Simulation summary

Crystal  System  Theory  Remark  Result
Fe4 cluster adsorbed on monolayer WS2  most stable three-dimensional or standing geometry  r2SCAN+rVV10  -  shortest Fe-Fe distance in the cluster 2.30 Å; min. distance to a surface sulfur atom 2.14 Å; Σq_Bader over the cluster atoms 1.37 e; μ_spin(cluster), Hirshfeld 10.4 μB; adhesion energy relative to the free cluster frozen in its supported geometry (positive = bound) 2.79 eV
Fe_5 on clean β-Si3N4(0001)  most stable three-dimensional or standing geometry  r2SCAN+rVV10  an atom lies within the surface; the surface is metastable, as it has a lower form  shortest Fe-Fe distance in the cluster 2.38 Å; min. distance to a surface nitrogen atom 1.94 Å; Σq_Bader over the cluster atoms 2.24 e; μ_spin(cluster), Hirshfeld 15.6 μB; adhesion energy relative to the free cluster frozen in its supported geometry (positive = bound) 11.26 eV